DFT results

| Formula | System | Method | Remark | Transition-state energy (relative to the separated reactants) [eV] | Activation barrier (from the adsorbed state) [eV] |
|---|---|---|---|---|---|
| hydroxylated monoclinic ZrO2(-111), with 4.5 bridging OH per nm² | reaction [C4H10O3P]H* + MoCl5 → [C4H10O3P]MoCl4* + HCl at a full inhibitor layer of butylphosphonic acid (bound by BuPO3H2 + OH* → PC4H10O3* + H2O; 4.5 per nm²), less one molecule per cell,, 1.33 nm² cell | HSE06-D3(BJ)//r2SCAN+rVV10 | not checked against measurements; an unconfirmed saddle; the reference layer relaxed to a lower form | 0.19 | 1.02 |